Calculated properties

1. silicon, hydrogen interstitial defect, charge 0, spin 1/2, about D3d symmetry, nucleus: Si with 4 Si at 2.35 to 2.36 Å, 4.46 Å from the atom with the most spin, mean of 6 alike: DD-PBE0 on HSE06 geometries (remark: this charge is never the stable one; probably depends on the cell's size; the isotropic part lacks core polarization) ²⁹Si isotropic hf coupling (Axx + Ayy + Azz)/3 -9.37 MHz, ²⁹Si dipolar hyperfine coupling T (A∥ = a_iso + 2T) -0.24 MHz
2. 3C-silicon carbide, nitrogen interstitial defect, 3C polytype, charge +2, spin 1/2, about C2v symmetry, nucleus: Si with 4 C at 1.84 to 1.89 Å, 2.65 Å from the atom with the most spin, mean of 2 alike: DD-PBE0 on HSE06 geometries (remark: the isotropic part lacks core polarization) ²⁹Si isotropic hf coupling (Axx + Ayy + Azz)/3 -43.4 MHz, ²⁹Si dipolar hyperfine coupling T (A∥ = a_iso + 2T) -14.1 MHz
3. β-silicon nitride, iron interstitial defect, charge +2, spin 2, about Ci symmetry, nucleus: Si with 4 N at 1.70 to 1.77 Å, 2.83 Å from the atom with the most spin, mean of 2 alike, the higher in isotropic coupling's size of 2 such: r²SCAN on HSE06 geometries (remark: the isotropic part lacks core polarization) ²⁹Si isotropic hf coupling (Axx + Ayy + Azz)/3 0.00 MHz, ²⁹Si dipolar hyperfine coupling T (A∥ = a_iso + 2T) -0.61 MHz
4. alpha-quartz SiO2 in P3221, vacancy of O, charge +1, spin 1/2, about C1 symmetry, nucleus: Si with 3 O at 1.62 Å, with the most spin: r²SCAN on HSE06 geometries (remark: this charge is never the stable one; the isotropic part lacks core polarization) ²⁹Si isotropic hf coupling (Axx + Ayy + Azz)/3 -1170 MHz, ²⁹Si dipolar hyperfine coupling T (A∥ = a_iso + 2T) -56.7 MHz
5. zinc-blende Si0.5Ge0.5, complex formed by a silicon-site vacancy and substitutional boron on the silicon site, an ordered alloy, charge -1, spin 1, about Cs symmetry, nucleus: Si with 4 Ge at 2.40 to 2.41 Å, 9.67 Å from the atom with the most spin, mean of 2 alike: DD-PBE0 on HSE06 geometries (remark: the isotropic part lacks core polarization) ²⁹Si isotropic hf coupling (Axx + Ayy + Azz)/3 -5.41 MHz, ²⁹Si dipolar hyperfine coupling T (A∥ = a_iso + 2T) -1.20 MHz